Computed values

formula & space group & theory & result \\
\hline
ScZrCoZn & P4mm, no. 99 & hybrid DFT (HSE06) & net spin moment 0.24 Bohr magnetons per atom \\
Cs$_{2}$Mg$_{2}$Si$_{2}$O$_{7}$ & P-31m, no. 162 & DFT-PBEsol & electron effective mass m* 0.38 m_0 \\
Ba$_{4}$PtP & P2/m, no. 10 & DFT-PBEsol & Debye temperature from elastic constants 96.63 K \\
PbGe$_{7}$ & P-4m2, no. 115 & DFT (LDA) & C$_{33}$ 106.3 GPa; C$_{44}$ 50.37 GPa; Poisson's ratio (Hill) 0.227; polycrystalline P-wave velocity 4.371 km/s; transverse sound velocity v$_{t}$ of the polycrystalline aggregate 2.597 km/s; Debye temperature from elastic constants 298.4 K \\